We ran SCAN on Ba6ZrSnO2 (P4/mmm) (remark: doubtful: it includes the strain energy of another functional's geometry) and found that its formation energy is -1.00 eV/atom.
We ran BLYP on monoclinic Ni2PdPtGe4 (Pm) (remark: doubtful: it includes the strain energy of another functional's geometry) and found that its formation energy is -0.16 eV/atom.
When tetragonal SnPbLa2O6 (I4/m) is calculated with DFT (PBE), the formation energy is -2.22 eV/atom.
We ran DFT (PBEsol) on orthorhombic Ni3Co3Mg2C2 (Pmmm) and found that its formation energy is -0.12 eV/atom.
We ran r2SCAN meta-GGA on NiAs-type CrTe (P63/mmc) and found that its formation energy is -0.39 eV/atom.
When trigonal Sn2ZrPb3O9 (P-3m1) is calculated with DFT (PBE), the formation energy is -1.71 eV/atom.
When hexagonal GaMnGd3S7 (P6_3) is calculated with PBE+U, the formation energy is -1.82 eV/atom.
We ran PET-OMat-S (machine-learned potential) on CrTiCN (R3m) and found that its formation energy is -0.75 eV/atom.
We ran DFT (PBEsol) on tetragonal HfAl2SrO6 (I-42m) and found that its formation energy is -3.15 eV/atom.
We ran DFT (PBEsol) on tetragonal Al2CoRu (P4/mmm) and found that its formation energy is -0.62 eV/atom.
We ran optB86b-vdW on monoclinic SnGeSi6 (Cm) (ordered Cm structure with 50% unlike-atom pairs) (remark: doubtful: it includes the strain energy of another functional's geometry) and found that its formation energy is 0.08 eV/atom.
We ran PET-OMAD-S (machine-learned potential) on trigonal Pb6C5Ge (P3m1) (remark: doubtful: it includes the strain energy of another functional's geometry) and found that its formation energy is 1.34 eV/atom.